First-principles data

DFT (PBE) predicts that Cs2NaLiSiO4 (space group P1) has an energy of mixing ΔE_mix (reference states: Cs2Li2SiO4 and Cs2Na2SiO4, both in space group P-1) of 17.21 meV per atom.